DFT results

With r²SCAN, we obtain for HfGeS in P4/nmm a shear modulus G of 88 GPa and an elastic modulus of 217 GPa.
Calculations on La₃Si in Pnma with r²SCAN yield a shear modulus G of 19 GPa and an elastic modulus of 47 GPa.